DFT results

According to r2SCAN meta-GGA, tetragonal nickel aluminum silicide (Ni15Al4Si) in P4/mmm, #123 has a Ni-3d N(EF) per eV per Ni atom of 0.65, an Al-3p N(EF) per eV per Al atom of 0.14 and a Si-3p N(EF) per eV per Si atom of 0.17. At the HSE06 hybrid DFT level, orthorhombic SnCuYTeSe2 in Cmcm, #63 shows a theoretical smallest direct gap of 1.49 eV, a theoretical fundamental gap including spin–orbit effects of 0.81 eV and a theoretical minimum direct band gap with spin-orbit coupling of 1.41 eV. At the r2SCAN meta-GGA level, tetragonal Sr2Mg4Au3In intermetallic in P-4m2, #115 shows a Sr-4d N(EF) per eV per Sr atom of 0.83, an Au-5d N(EF) per eV per Au atom of 0.052, an In-5s N(EF) per eV per In atom of 0.063 and an In-5p N(EF) per eV per In atom of 0.78. At the r2SCAN meta-GGA level, cubic Hf6Pd7Al16 intermetallic in Fm-3m, #225 shows a reflectivity (450 nm) of 56 %, a reflectivity (550 nm) of 54 %, a reflectivity (633 nm) of 50 % and a reflectivity (650 nm) of 49 %. At the r2SCAN meta-GGA level, cubic Ca2Rh intermetallic in Fm-3m, #225 shows an imaginary part of the interband dielectric function at 3 eV of 9.0 and an imaginary part of the interband dielectric function at 5 eV of 3.0. At the r2SCAN meta-GGA level, rhombohedral lanthanum magnesium nitride (La6Mg3N) in R-3m, #166 shows a Drude plasma frequency of 1.71 eV, a Fermi velocity vF (rms) of 2.01 ×10⁵ m/s, a ρλ of 36.2 ×10⁻¹⁶ Ω m², an ωp,min of 1.62 eV, a Drude plasma energy (maximum over directions) of 1.76 eV and an electrical resistivity times electron mean free path (ρ·λ) for transport along the best axis of 34.5 ×10⁻¹⁶ Ω m². According to r2SCAN+U+rVV10, triclinic sodium mercury manganese chloride (NaHg2MnCl8) in P-1, #2 has a ΔE_hull of 27 meV atom⁻¹, a ρ of 4.31 g/cm^3 and an E_form (SOC) of -1.121 eV atom⁻¹. According to r2SCAN meta-GGA, orthorhombic Ba2PdGa5 intermetallic in Cmcm, #63 has an unscreened plasma energy of the conduction electrons of 2.86 eV, a smallest eigenvalue of the unscreened plasma frequency tensor of 1.73 eV, a lowest volume plasmon energy Ep of 11.33 eV, a plasmonic figure of merit −ε′/ε″ at 633 nm of 0.05, a solar absorptance at zero transmittance of 40 % and a fraction of daylight transmitted by a 10-nm-thick film of 24 %. According to r2SCAN meta-GGA, Na2YCuF8 in P-1 has a conduction-band effective mass of 19.00 m_e. According to r2SCAN+rVV10, monoclinic C4H12N6 in P2_1/c, #14 has an electron effective mass for density of states calculations of 1.9 m_e, a conduction band effective density of states Nc at 300 K of 6.5e+19 per cm³, an energy difference between the first and second conduction bands of 0.00 eV, a hole effective mass of 3.2 m_e, a density of states effective mass of holes of 6.5 m_e and a hole effective density of states (Nv) at 300 K of 4.1e+20 per cm³. According to r2SCAN meta-GGA, recoil-free γ-ray resonance absorption by iridium-193 in orthorhombic VIrPd2 intermetallic in Ama2, #40 has an Ir isomer shift δ (vs. Ir metal) of 0.76 mm/s. At the r2SCAN meta-GGA level, trigonal InTlGeF6 in P3m1, #156 shows an electron effective mass for density of states calculations of 0.87 m_e, a conduction band effective density of states Nc at 300 K of 2.1e+19 per cm³, an energy difference between the first and second conduction bands of 1.60 eV, a hole effective mass of 3.1 m_e, a density of states effective mass of holes of 6.2 m_e and a hole effective density of states (Nv) at 300 K of 3.9e+20 per cm³. According to r2SCAN meta-GGA, orthorhombic LaPd5Ga7 intermetallic in Imm2, #44 has a La-5d N(EF) per eV per La atom of 0.69, a La-4f N(EF) per eV per La atom of 0.057, a Pd-4d N(EF) per eV per Pd atom of 0.30, a Ga-4s N(EF) per eV per Ga atom of 0.049 and a Ga-4p N(EF) per eV per Ga atom of 0.29. According to r2SCAN meta-GGA, orthorhombic lanthanum nickel gallium nitride (LaNi2GaN) in Cmcm, #63 has an imaginary part of the interband dielectric function at 3 eV of 8.1 and an imaginary part of the interband dielectric function at 5 eV of 6.1. According to r2SCAN meta-GGA, Zn2GaSbO6 in R3 has a ΔE(VB1–VB2) of 0.00 eV. At the r2SCAN meta-GGA level, trigonal europium aluminum germanide (EuAl2Ge2) in P-3m1, #164 shows a fractional change in magnetic moment per fractional change in volume of 0.01 and a bulk modulus of elasticity of 62.6 GPa. At the r2SCAN meta-GGA level, orthorhombic MnFe2 intermetallic in Cmcm, #63 shows an electric field gradient (EFG) Vzz at manganese nuclei of 2.36 ×10²¹ V/m², an EFG asymmetry (Mn) of 0.47, a Mn quadrupolar coupling constant CQ (absolute value) of 18.8 MHz and a highest Mn NQR frequency of 5.42 MHz. At the r2SCAN meta-GGA level, LaMg3Ni8 in R3m shows a V/N of 14 A^3/atom. According to r2SCAN meta-GGA, orthorhombic Nb2O14S3 in Pna2_1, #33 has a number of electrons in occupied 4d states per Nb atom of 2.6, a VBM-referenced center of mass of the occupied Nb 4d partial DOS of -3.53 eV, a number of electrons in occupied 3p states per S atom of 1.2, a VBM-referenced center of mass of the occupied S 3p partial DOS of -6.33 eV, a number of electrons in occupied 2p states per O atom of 4.8 and a VBM-referenced center of mass of the occupied O 2p partial DOS of -2.84 eV. According to r2SCAN meta-GGA, orthorhombic tantalum iridium boride (Ta2Ir3B5) in Imm2, #44 has a density of states at the Fermi level with spin-orbit coupling of 0.26 per eV per atom and an atomization energy per atom with SOC of 7.04 eV atom⁻¹. At the r2SCAN+rVV10 level, monoclinic cesium potassium iodide (CsK5I6) in C2/m, #12 shows an effective mass of electrons at an angle of 8° to [101] of 0.34 m_e and an effective electron mass m*e (⊥ to that direction) of 0.35 m_e. At the r2SCAN+rVV10 level, monoclinic mercury palladium selenide (HgPdSe2) in C2/m, #12 shows a number of electrons in occupied 5d states per Hg atom of 9.9, a VBM-referenced center of mass of the occupied Hg 5d partial DOS of -6.87 eV, a number of electrons in occupied 4d states per Pd atom of 9.0, a VBM-referenced center of mass of the occupied Pd 4d partial DOS of -2.26 eV, a number of electrons in occupied 4p states per Se atom of 4.6 and a VBM-referenced center of mass of the occupied Se 4p partial DOS of -2.86 eV. According to r2SCAN+U, orthorhombic zirconium vanadium oxide (Zr11VO24) in Pmm2, #25 has a number of electrons in occupied 4d states per Zr atom of 1.7, a VBM-referenced center of mass of the occupied Zr 4d partial DOS of -4.54 eV, a number of electrons in occupied 3d states per V atom of 2.9, a VBM-referenced center of mass of the occupied V 3d partial DOS of -3.38 eV, a number of electrons in occupied 2p states per O atom of 4.9 and a VBM-referenced center of mass of the occupied O 2p partial DOS of -3.56 eV. According to r2SCAN+U, monoclinic rubidium copper gallium fluoride (RbCuGaF6) in C2, #5 has a number of electrons in occupied 4p states per Ga atom of 0.5, a VBM-referenced center of mass of the occupied Ga 4p partial DOS of -4.11 eV, a number of electrons in occupied 2p states per F atom of 5.6 and a VBM-referenced center of mass of the occupied F 2p partial DOS of -2.83 eV. According to r2SCAN meta-GGA, HfPt5Sb in P4/mmm has a NN Pt–Sb separation of 2.72 Å, a NN Hf–Pt separation of 2.82 Å and a closest Pt–Pt contact distance of 2.82 Å. According to r2SCAN+rVV10, triclinic C28H28Br2N2O12 in P-1, #2 has a ΔE(VB1–VB2) of 0.04 eV. At the r2SCAN meta-GGA level, NiRhPd4 in C2/m shows a V/N of 14 A^3/atom. At the r2SCAN meta-GGA level, orthorhombic Ag2GeO3 in Cmc2_1, #36 shows an elastic stiffness constant C44 of 41.9 GPa, an elastic stiffness constant C55 of 16.2 GPa and an elastic stiffness constant C66 of 11.3 GPa. At the r2SCAN+rVV10 level, monoclinic vanadium telluride (V2Te3) in C2/m, #12 shows a magnitude of the spin contribution to the vanadium magnetic moment in the presence of SOC of 2.18 μB. According to r2SCAN meta-GGA, rhombohedral Sr3Pt7Cu2 intermetallic in R-3m, #166 has an imaginary part of the interband dielectric function at 0.5 eV of 43, an imaginary part of the interband dielectric function at 0.75 eV of 29, an imaginary part of the interband dielectric function at 1 eV of 26, an imaginary part of the interband dielectric function at 1.25 eV of 32, an imaginary part of the interband dielectric function at 1.5 eV of 41 and an imaginary part of the interband dielectric function at 2 eV of 23. According to r2SCAN meta-GGA, tetragonal cesium rubidium strontium fluoride (CsRbSrF4) in I4mm, #107 has an electric field gradient (EFG) Vzz at cesium nuclei of -7.57 ×10²¹ V/m², an EFG asymmetry (Cs) of 0.00, a Cs quadrupolar coupling constant CQ (absolute value) of 0.628 MHz, a highest Cs NQR frequency of 0.135 MHz, an electric field gradient (EFG) Vzz at rubidium nuclei of -3.60 ×10²¹ V/m² and an EFG asymmetry (Rb) of 0.00. At the r2SCAN meta-GGA level, orthorhombic BeLiN2H5F4 in Pna2_1, #33 shows a ΔE(VB1–VB2) of 0.00 eV.